Calculated properties

We ran DFT-HSE06 on the Zr_La-H_i complex in A-lanthanum sesquioxide (charge +1, spin 1/2, about C1 symmetry, nucleus: La with 7 O at 2.35 to 2.73 Å, 3.44 Å from the atom with the most spin) (remark: hardly checked against measurements for such a metal; this charge is never the stable one; the isotropic part lacks core polarization) and found that its principal ¹³⁹La hyperfine value (smallest in size) is 45.8 MHz, its principal ¹³⁹La hyperfine value (middle in size) is 46.5 MHz and its principal ¹³⁹La hyperfine value (largest in size) is 60.9 MHz.